First-principles data

Calculations on Li on Al's site in GaAl7N8 in Cm (an ordered alloy, on the 2a site with 4 N neighbours at a mean 1.90 Å, in the growth that favours it most, with chemical potentials relative to the elements of -0.56 eV for Li and -2.23 eV for Al) with r2SCAN with HSE06 band edges (remark: a lower state may be missing; not checked against measurements) yield an energy of formation for net charge -2 with the electron chemical potential at the VBM of 7.68 eV and a defect formation enthalpy with the Fermi energy at midgap of 2.45 eV.
Calculations on a Zr dopant on a Dy site in cubic Dy₂O₃ (on the 8a site with 6 O neighbours at a mean 2.28 Å, in the growth that favours it most, with chemical potentials relative to the elements of -0.18 eV for Zr and -1.01 eV for Dy) with r2SCAN with HSE06 band edges + a polaron self-interaction correction (remark: the guest's 4f shell is frozen; not checked against measurements) yield an energy of formation for net charge 0 with the electron chemical potential at the VBM of 0.31 eV.
With r2SCAN with HSE06 band edges, we obtain for Br on O's site in ferroelectric LiTaO3 in R3c (in the growth that favours it most, with chemical potentials relative to the elements of -1.73 eV for Br and -4.2 eV for O) (remark: not checked against measurements) an energy of formation for net charge +4 with the electron chemical potential at the VBM of -4.61 eV, an energy of formation for net charge +3 with the electron chemical potential at the VBM of -3.90 eV, an energy of formation for net charge +2 with the electron chemical potential at the VBM of -2.33 eV, an energy of formation for net charge +1 with the electron chemical potential at the VBM of -1.16 eV and a defect formation enthalpy with the Fermi energy at midgap of 1.56 eV.